First-principles data

formula  symmetry  method  volume [Å3/atom]
Ba2Ag7Ga2  C2/m  r²SCAN  23.4
LaFeIn  C2/m  r²SCAN  24.1
CoTi2O5  C2/c  r2SCAN+U  10.6
Cu2CoGaO4  P-3m1  r2SCAN+U  10.3
CsK4Ag3F12  Im-3  r²SCAN  19.0
Ti3MoNi  Cmcm  r²SCAN  14.9
Y2MnSe4  Fd-3m  r2SCAN+rVV10  27.4
CaIn5Bi2  Pbam  r2SCAN+rVV10  27.7
ZrFe2Al5  Cmme  r²SCAN  14.9
Y2V4Al3C3  C2/c  r²SCAN  14.2
Cs3Ru2OCl10  I4/mmm  r2SCAN+rVV10  28.9
Mg5Ga5Al2  C2/m  r²SCAN  18.9